1. TiNbRu2Co2 (space group Imm2): HSE06 energy of formation 0.10 eV/atom
2. rhombohedral CaAl$_2$As$_2$ (space group R-3m): LDA (remark: doubtful: it includes the strain energy of another functional's geometry) energy of formation -0.69 eV/atom
3. TaCo4Al5 (space group P4/mmm): r²SCAN+rVV10 energy of formation -0.48 eV/atom
4. orthorhombic GaSbO$_4$ (space group Pnc2): MS2 energy of formation -1.67 eV/atom
5. Zr4MoCN4 (space group Imm2): MACE-MPA-0 (machine-learned potential) energy of formation -1.37 eV/atom
6. monoclinic YZrFeGe$_2$ (space group C2/m): PBEsol energy of formation -0.72 eV/atom
7. MgRh4In3 (space group Cmmm): r2SCAN energy of formation -0.57 eV/atom
8. Ni2Fe3Co2 (space group Imm2): HSE06 (remark: doubtful: it includes the strain energy of another functional's geometry) energy of formation -0.08 eV/atom
9. trigonal Ge$_3$S$_4$Te$_2$ (space group P3m1): r²SCAN+D3(BJ) energy of formation -0.14 eV/atom
10. tetragonal Sc$_4$Pd$_5$In (space group P4/mmm): HSE06 energy of formation -1.00 eV/atom
11. monoclinic MoSn$_3$S$_5$Se$_3$ (space group Cm): mBEEF (remark: doubtful: it includes the strain energy of another functional's geometry) energy of formation -0.32 eV/atom
12. tetragonal HfIr$_5$Al$_4$ (space group P4/mmm): LDA (remark: doubtful: it includes the strain energy of another functional's geometry) energy of formation -0.93 eV/atom